Calculations on a (001) slab of intermetallic Sr2Sn (film thickness ~10 Å) with DFT-PBEsol yield an IP of 2.63 eV.

Calculations on a neutral interstitial H atom (H_i) in intermetallic Ca3Mg7In4 (space group P-1) (28-atom host supercell) with DFT-PBEsol yield a density of states within about 0.4 eV of the Fermi energy of 0.450 states/eV per atom.

Calculations on a neutral Au vacancy (site 1 of 5) in BaCaAu10 (space group Pmmm) (24-atom cell, from the pure elements) with mBEEF (remark: doubtful: it includes the strain energy of another functional's geometry) yield a formation enthalpy of 0.70 eV.

With vdW-DF-cx, we obtain for the magnesium rhodium palladium boride MgRh2PdB (space group P4/mmm) a density of states within about 0.4 eV of the Fermi energy of 0.781 states/eV per atom.